At the HSE06-D3(BJ)//r2SCAN+rVV10 level, the etch step (*CH2)2(*O)SiF + HF(g) + H2O(g) → (*CH2)2SiF2 + *OH + H2O(g) (HF breaking the Si-O back bond, with H2O as the proton's relay; CH2 in place of two of the site's O neighbours) on α-cristobalite SiO$_2$(101) at a single-silanol coverage of 4.9 groups/nm² (1.63 nm² cell) (remark: r2SCAN+rVV10 missed its lab check on barriers; a higher saddle may lie on the way; a lower path may exist; the saddle covers only a later part of the step; the saddle covers only part of the step) shows an activation energy of the reverse reaction starting from the adsorbed products of 1.75 eV.